First-principles data

[rev-vdW-DF2] one Br atom filling a single Si vacancy 3.0 Å beneath the Co/Si-terminated (100) facet of CoSi: Br z-coordinate relative to the top atoms of the clean slab (positive towards vacuum) = -2.78 Å, displacement Δr of Br from its nominal lattice site = 0.21 Å, minimum Br–Co interatomic distance = 2.28 Å, minimum Br–Si interatomic distance = 2.78 Å, q_Bader(Br) = -0.30 e, maximum relaxation distance of any host atom = 0.44 Å
[rev-vdW-DF2] substitutional Br at the Mo site 0.6 Å below the Si-terminated Mo3Si(110) surface, Br relaxes off the site (remark: metastable, as the impurity lies lower away from the site): Br z-coordinate relative to the top atoms of the clean slab (positive towards vacuum) = 0.74 Å, displacement Δr of Br from its nominal lattice site = 2.03 Å, minimum Br–Mo interatomic distance = 2.78 Å, minimum Br–Si interatomic distance = 2.79 Å, q_Bader(Br) = -0.44 e, maximum relaxation distance of any host atom = 0.14 Å
[rev-vdW-DF2] Br_Ni defect 4.0 Å beneath the Ni/Si-terminated (111) surface of NiSi, axes b < a < c (remark: metastable, as a structure with a displaced host atom lies over 1 eV lower): Br z-coordinate relative to the top atoms of the clean slab (positive towards vacuum) = -3.52 Å, displacement Δr of Br from its nominal lattice site = 0.72 Å, minimum Br–Ni interatomic distance = 2.29 Å, minimum Br–Si interatomic distance = 2.47 Å, q_Bader(Br) = -0.59 e, maximum relaxation distance of any host atom = 1.08 Å
[rev-vdW-DF2] one Br atom filling a monovacancy 0.7 Å beneath the Mo(111) surface, Br relaxes off the site: Br z-coordinate relative to the top atoms of the clean slab (positive towards vacuum) = 1.25 Å, displacement Δr of Br from its nominal lattice site = 1.97 Å, minimum Br–Mo interatomic distance = 2.75 Å, q_Bader(Br) = -0.58 e, maximum relaxation distance of any host atom = 0.19 Å
[rev-vdW-DF2] Br substituting for one Si atom in the outermost atomic layer of Si-terminated CoSi2(111), Br relaxes off the site: Br z-coordinate relative to the top atoms of the clean slab (positive towards vacuum) = 0.81 Å, displacement Δr of Br from its nominal lattice site = 0.81 Å, minimum Br–Co interatomic distance = 2.57 Å, q_Bader(Br) = -0.35 e, maximum relaxation distance of any host atom = 0.09 Å